Computed values

r2SCAN molecular dynamics run on initially bare TiN(100), with N replaced by 2 O at 5.6 per nm², recoil ejection of TiO from the surface, kick along the outward normal to the group TiO as a whole with ligands that it shared with its neighbours, which has 3 Ti-N, 2 Ti-O and 1 O-Ti bonds to the surface and whose Ti lies 1.77 Å below the highest atom, 0.71 nm² cell at 0 K, one trajectory after a recoil of 13.95 eV finished: force pulling the TiO back (at 75.96 fs) = 1.02 eV/Å, force pulling the TiO back (at 91.12 fs) = 1.03 eV/Å, force pulling the TiO back (at 107.36 fs) = 0.86 eV/Å, force pulling the TiO back (at 123.4 fs) = 0.79 eV/Å, force pulling the TiO back (at 142.74 fs) = 0.39 eV/Å, force pulling the TiO back (at 161.24 fs) = 0.19 eV/Å